{"compound": "MoS3SeTa", "space_group": "P3m1, no. 156", "system": "(0001)-plane biaxial strain: -2%", "method": "rev-vdW-DF2", "electronic density of states near the Fermi level (within about 0.2 eV) [states/eV per atom]": 0.456}
{"compound": "ordered Cd0.5Zn0.5Se", "space_group": "P3m1, no. 156", "system": "in the CdZnS2 lattice", "method": "DFT-PBEsol", "remark": "without LO-TO splitting", "highest Γ-point phonon frequency [cm-1]": 263}
{"compound": "Ge2Ni3PtSi2", "space_group": "Pm, no. 6", "method": "MACE-MPA-0 (machine-learned potential)", "G_VRH [GPa]": 63.86, "Hill-averaged Young's modulus [GPa]": 167.4, "ν (Hill average)": 0.311, "speed of sound (longitudinal, polycrystalline) [km/s]": 5.175, "isotropic aggregate VS [km/s]": 2.712, "θD from the mean sound velocity [K]": 377.6}
{"compound": "Al5AsPSb3", "space_group": "R3m, no. 160", "method": "PET-OMat-S (machine-learned potential)", "elastic constant C44 [GPa]": 28.06}
{"compound": "Li7TaO6", "space_group": "R3", "system": "+4.5% uniaxial strain along [0001]", "method": "HSE06@PBE", "computed band gap [eV]": 6.5}
{"compound": "BaHf2O6Sr", "space_group": "Fm-3m, no. 225", "method": "DFT-PBEsol", "mean atomic volume [Å3/atom]": 14}
{"compound": "NiCu2Hg", "space_group": "P4/mmm", "method": "MACE-MPA-0 (machine-learned potential)", "G_VRH [GPa]": 46.75, "Hill-averaged Young's modulus [GPa]": 124.6, "elastic constant C11 [GPa]": 157.3, "elastic constant C12 [GPa]": 114.1, "elastic constant C13 [GPa]": 103.7, "elastic constant C33 [GPa]": 161.8}
{"compound": "CN2NbTa2", "space_group": "Cm, no. 8", "system": "Cm ordering, 67% unlike pairs", "method": "PET-OMat-S (machine-learned potential)", "E_f [eV per atom]": -0.9}
{"compound": "MoNbSe4", "space_group": "P-6m2, no. 187", "method": "PBE+D3(BJ)", "E_f [eV per atom]": -0.8}
{"compound": "Cd2O6SnTi", "space_group": "R3, no. 146", "system": "(0001)-plane biaxial strain: +1%", "method": "DFT-PBEsol", "electron effective mass m* [m_0]": 0.32}
{"compound": "Sb2CuSn", "space_group": "Fm-3m", "method": "MACE-MPA-0 (machine-learned potential)", "E_f [eV per atom]": 0.3}
{"compound": "Al2CoNi", "space_group": "Cm, no. 8", "method": "DFT-PBE", "remark": "doubtful: it includes the strain energy of another functional's geometry", "E_f [eV per atom]": -0.5}